First-principles data

At the MACE-MPA-0 (machine-learned potential) level, MgBeZn2O4 (space group I-42m) shows an elastic constant C44 of 86.16 GPa, a Poisson's ratio (Hill average) of 0.315, a longitudinal speed of sound in a polycrystal of 6.809 km/s, a transverse speed of sound in a polycrystal of 3.541 km/s and an elastic Debye temperature of 534.3 K.
At the PET-MAD-S 1.6 (machine-learned potential) level, LaAgPb (space group P63mc) shows an elastic constant C44 of 33.94 GPa, a Poisson's ratio (Hill average) of 0.309, a longitudinal speed of sound in a polycrystal of 3.222 km/s, a transverse speed of sound in a polycrystal of 1.694 km/s and an elastic Debye temperature of 186.7 K.
According to PET-OMAD-S+D3(BJ) (machine-learned potential), ordered HfSnS3.5Se0.5 (space group P3m1) has an elastic constant C44 of 16.67 GPa and a Poisson's ratio (Hill average) of 0.237.
At the DFT (PBEsol) level, Pd6AuCu (space group P4/mmm) shows an elastic constant C44 of 84.54 GPa, a Poisson's ratio (Hill average) of 0.365, a longitudinal speed of sound in a polycrystal of 4.616 km/s, a transverse speed of sound in a polycrystal of 2.131 km/s and an elastic Debye temperature of 293.3 K.